Formula; Symmetry; Case; Functional; Remark; Result
4H-SiC; -; F-vacancy pair (F(C)–Va(Si)), 4H polytype, charge 0, spin 1/2, on the hexagonal site of C and the quasi-cubic site of Si, about C1 symmetry, nucleus: C with 3 Si at 1.78 to 1.80 Å, 3.34 Å from the atom with the most spin; r2SCAN on HSE06 geometries; -; net spin on the atom (in its Voronoi cell) 0.181 electrons
Si; -; substitutional Pt atom (Pt(Si)), charge +1, spin 1/2, about C3v symmetry, nucleus: Si with 4 Si at 2.35 to 2.37 Å, 7.79 Å from the atom with the most spin, mean of 3 alike; PBEsol on HSE06 geometries; -; net spin on the atom (in its Voronoi cell) 0.016 electrons
β-Si3N4; P63/m, #176; Si-vacancy pair (Si(N)–Va(N)), charge -1, spin 1/2, on the N site with 3 Si at a mean 1.74 Å and the N site with 3 Si at a mean 1.74 Å, about C1 symmetry, nucleus: Si with 3 Si at 2.17 to 2.21 Å, part of the defect, 2.54 Å from the atom with the most spin; r2SCAN on HSE06 geometries; this charge is never the stable one; net spin on the atom (in its Voronoi cell) 0.088 electrons
InGaZnO4; P2/m, #10; Hf-vacancy pair (Hf(In)–Va(In)), Ga and Zn ordered in rows, charge -1, spin 1/2, on the In site with 6 O at a mean 2.19 Å and the In site with 6 O at a mean 2.19 Å, about C1 symmetry, nucleus: In with 6 O at 2.14 to 2.22 Å, 5.07 Å from the atom with the most spin; PBEsol on HSE06 geometries; -; net spin on the atom (in its Voronoi cell) 0.000 electrons
α-quartz SiO2; -; F-F pair (F(O)–F(i)), charge -1, spin 1/2, about C1 symmetry, nucleus: Si with 3 O at 1.63 to 1.65 Å, with the most spin; DD-PBE0 on HSE06 geometries; this charge is never the stable one; net spin on the atom (in its Voronoi cell) 0.581 electrons
HfO2; Pca21, #29; oxygen divacancy (Va(O)–Va(O)), charge +1, spin 1/2, on the O site with 3 Hf at a mean 2.10 Å and the O site with 4 Hf at a mean 2.18 Å, about C1 symmetry, nucleus: Hf with 5 O at 2.03 to 2.22 Å, 3.85 Å from the atom with the most spin; HSE; the electron may be partly the host's own; "net spin on the atom (in its Voronoi cell) 0.152 electrons; net s spin on the atom (in its PAW sphere) 0.001 electrons; net p spin on the atom (in its PAW sphere) 0.004 electrons; net d spin on the atom (in its PAW sphere) 0.056 electrons"
ordered Hf0.5Zr0.5O2; Pc, #7; F-vacancy pair (F(O)–Va(O)), polar orthorhombic phase, Hf and Zr in alternate (001) planes, charge 0, spin 1/2, on the O site with 2 Hf and 1 Zr at a mean 2.11 Å and the O site with 2 Hf and 2 Zr at a mean 2.19 Å, about C1 symmetry, nucleus: Zr with 6 O at 2.07 to 2.25 Å, with the most spin; r2SCAN on HSE06 geometries; -; net spin on the atom (in its Voronoi cell) 0.188 electrons
Si2N2O; Cmc21; F on O's site next to a vacancy of N, charge +1, spin 1/2, about C1 symmetry, nucleus: Si with 1 O at 1.61 Å and 2 N at 1.70 to 1.73 Å, with the most spin; r2SCAN on HSE06 geometries; this charge is never the stable one; net spin on the atom (in its Voronoi cell) 0.246 electrons
zinc-blende SiGe; F-43m; interstitial Ge, an ordered alloy, charge +1, spin 1/2, about Cs symmetry, nucleus: Si with 4 Ge at 2.40 to 2.41 Å, 4.62 Å from the atom with the most spin; HSE; this charge is never the stable one; "net spin on the atom (in its Voronoi cell) 0.034 electrons; net s spin on the atom (in its PAW sphere) 0.008 electrons; net p spin on the atom (in its PAW sphere) 0.011 electrons"
monoclinic ZrO2; -; Cu substituting for Zr (Cu(Zr)), charge 0, spin 1/2, about C1 symmetry, nucleus: Cu with 4 O at 1.81 to 1.89 Å, part of the defect, 3.07 Å from the atom with the most spin; PBEsol on HSE06 geometries; -; net spin on the atom (in its Voronoi cell) 0.004 electrons
HfSiO4; I41/amd, #141; Ge substituting for Hf (Ge(Hf)), charge -1, spin 1/2, about C2v symmetry, nucleus: Si with 4 O at 1.62 to 1.63 Å, 3.5 Å from the atom with the most spin, mean of 2 alike; HSE; this charge is never the stable one; "net spin on the atom (in its Voronoi cell) 0.006 electrons; net s spin on the atom (in its PAW sphere) 0.002 electrons; net p spin on the atom (in its PAW sphere) 0.004 electrons; net d spin on the atom (in its PAW sphere) 0.002 electrons"